Simulation summary

LiNbO3-type manganese metastannate by WC => magnetization M 0.00 μ_B/atom
CdNi<sub>2</sub>Cl<sub>6</sub>, atomically thin sheet by SCAN => magnetization M 0.44 μ_B/atom
iron orthotantalate (FeTaO<sub>4</sub>) (space group F222, no. 22), -1.6% uniaxial strain along [100] by GGA-PBEsol => magnetization M 0.00 μ_B/atom
Ba<sub>3</sub>SrCo<sub>4</sub>O<sub>12</sub> (space group Pm, no. 6), spins alternating (001) planes by r2SCAN meta-GGA => magnetization M 0.00 μ_B/atom
LiBaV<sub>2</sub>F<sub>11</sub> (space group I4/m, no. 87) by r2SCAN meta-GGA => magnetization M 0.00 μ_B/atom
AgCrS2 (space group R3m), +2% uniaxial strain along [0001] by GGA-PBE => magnetization M 0.75 μ_B/atom
maricite NaMnPO4 (space group Pnma), -1.5% biaxial strain in the (100) plane, other dimensions held by r2SCAN meta-GGA (remark: not the ground state) => magnetization M 0.71 μ_B/atom
spinel manganese(II) chromite, on the lattice of CuCr2O4 by HSEsol => magnetization M 0.14 μ_B/atom [observed: unstrained MnCr2O4 (spinel, Fd-3m): saturation moment per atom 0.171 μB (net moment below Curie temperature, conical spiral structure)]
Ni (space group Fm-3m) by revPBE => magnetization M 0.62 μ_B/atom [observed: saturation moment per atom 0.606 μB (at absolute zero)]
Co<sub>2</sub>Ni (space group P4/nmm, no. 129) by optB86b-vdW => magnetization M 1.28 μ_B/atom
natisite-type lithium vanadyl silicate by PBE+U => magnetization M 0.11 μ_B/atom
Cu<sub>2</sub>Fe<sub>2</sub>PAs (space group P4mm, no. 99) by GGA-PBEsol => magnetization M 0.04 μ_B/atom